Computed values

YAu2Sn (Fm-3m) | r²SCAN | shear modulus 16 GPa | modulus of elasticity in tension 46 GPa
YAsSe (Pnma) | r²SCAN | shear modulus 52 GPa | modulus of elasticity in tension 128 GPa
Lu2CrSbO7 (P4122) | r2SCAN+U | shear modulus 112 GPa | modulus of elasticity in tension 281 GPa
Mn3FeNi6 (C2/m) | r²SCAN | shear modulus 75 GPa | modulus of elasticity in tension 197 GPa
YTa3O9 (P21/m) | r²SCAN | shear modulus 93 GPa | modulus of elasticity in tension 231 GPa
LaInBiAs (P21/m) | r2SCAN+rVV10 | shear modulus 32 GPa | modulus of elasticity in tension 81 GPa
wurtzite MgSe (P63mc) | r2SCAN+rVV10 | shear modulus 17 GPa | modulus of elasticity in tension 45 GPa
CGa₃GeN₃ (Pmn2₁, orthorhombic) | r²SCAN | shear modulus 122 GPa | modulus of elasticity in tension 301 GPa
Fe₂Mn₃N₃ (I4/mmm, tetragonal) | r²SCAN | shear modulus 101 GPa | modulus of elasticity in tension 246 GPa
Sr2CaTi3Pd6Sb6 (P3m1) | r²SCAN | shear modulus 33 GPa | modulus of elasticity in tension 88 GPa
Al₂S₅V₂ (R3m, rhombohedral) | r2SCAN+rVV10 | shear modulus 26 GPa | modulus of elasticity in tension 66 GPa
Rb2Sn2O3 (I213) | r²SCAN | shear modulus 16 GPa | modulus of elasticity in tension 40 GPa
CoRu₃ (P-6m2, hexagonal) | r²SCAN | shear modulus 161 GPa | modulus of elasticity in tension 408 GPa
LiRh₄Ru₇ (P-6m2, hexagonal) | r²SCAN | shear modulus 123 GPa | modulus of elasticity in tension 316 GPa
Nd₂SrTe₄ (P2/m, monoclinic) | r2SCAN+rVV10 | shear modulus 21 GPa | modulus of elasticity in tension 51 GPa
CuY (Pm-3m, cubic) | r2SCAN+rVV10 | shear modulus 38 GPa | modulus of elasticity in tension 99 GPa